DFT results

HSE06 run on (101)-oriented Pb2SeTe surface in I41/amd, 11.2-Å-thick slab finished: mean nearest-neighbour (NN) spacing = 2.942 Å, slab thickness between the outermost nuclei = 10.19 Å, separation of the closest pair of atoms = 2.829 Å
r²SCAN+rVV10 run on CrHfCN in Cm, neutral chromium vacancy, 32 atoms per supercell (remark: doubtful: the moment doesn't fit the electron count, so bands are partly filled on this k-mesh) finished: theoretical electronic gap between occupied and empty levels = 0.000 eV
r2SCAN run on (0001)-oriented CrSi2-type niobium digermanide surface, 13.5-Å-thick slab finished: N(E) within ~0.2 eV of E_F = 0.645 states/eV per atom
DD-r²SCANH run on RbSO4F in P-1, phosphorus dopant on a sulfur site, dopant: P, 25% finished: theoretical electronic gap between occupied and empty levels = 5.244 eV, total spin magnetic moment of the cell = 1 Bohr magnetons, largest on-site spin moment = 0.466 Bohr magnetons
HSE06 run on (11-20)-oriented Cu6InSn surface in P-6m2, 10.9-Å-thick slab (remark: doubtful: it includes the strain energy of another functional's geometry) finished: surface energy σ = 1.1 J/m²
M05-2X run on HgC4N2H4Br2 in C2/m, neutral N vacancy, 26-atom cell finished: theoretical electronic gap between occupied and empty levels = 4.702 eV, total spin magnetic moment of the cell = 1 Bohr magnetons, largest on-site spin moment = 0.255 Bohr magnetons
SevenNet-l3i5 (machine-learned potential) run on MnBeSe2 in P-4m2 finished: mean atomic volume = 22 Å³/atom
HSE06 run on Cs2In2As2S, thin film exposing the (110) face, ~12 Å thick, indexed on the ordered crystal's axes, outermost Cs replaced by K finished: electron affinity (EA) = 2.5 eV
rMS-RPBEl run on L12 Fe3Pt, tungsten dopant on a platinum site, 1 of 8 replaced finished: N(E) within ~0.4 eV of E_F = 0.993 states/eV per atom, spin polarisation near the Fermi level = -48.44 %, total spin magnetic moment of the cell = 64 Bohr magnetons, largest on-site spin moment = 2.736 Bohr magnetons
PBEsol run on (110)-oriented LuZn2 surface in Imma, 5.5-Å-thick slab finished: N(E) within ~0.2 eV of E_F = 0.780 states/eV per atom
rev-vdW-DF2 run on HfTi3Ga2 in Pmc21 (remark: doubtful: it includes the strain energy of another functional's geometry) finished: ΔE_f = -0.3 eV/atom
r2SCAN run on (001)-oriented ScFe4Si2 surface in P42/mnm, 5.6-Å-thick slab finished: net magnetization = 1.4 Bohr magnetons per atom